β-Si3N4(0001) surface with 6.0 NH2/nm² and 6.0 NH/nm², reaction N-SiH(NMe2)2* + N → N-Si(NMe2)2* + NH (hydrogen abstraction by a radical; following N-H* + SiH(NMe2)3 → N-SiH(NMe2)2* + HNMe2; the grafted Si is bonded to one NH of the surface), lateral cell size 1.50 nm² by r2SCAN+rVV10 (remark: no other adsorption site was searched) => ΔE_ZPE for reactant adsorption before reaction 0.01 eV